At the HSE06 level, PbSnO3 [R3c] shows a lattice constant a of 5.774 Å, a c-axis lattice parameter of 14.17 Å, a density ρ of 9.104 g cm⁻³, a mean nearest-neighbour distance of 2.135 Å and a mean Sn–neighbor distance (6 nearest neighbors) of 2.067 Å. Experimentally, PbSnO3 (phase not stated) has a density of 8.1 g/cm³. At the HSE06 level, a (110) slab of tetragonal Cs4KAu5 [P4/mmm] (5.9-Å-thick slab) shows an EA of 1.88 eV.